{"formula": "CaIr2As2", "sg": "P4/nmm", "xc": "r²SCAN", "Fermi-level density of states [per eV per atom]": 0.35}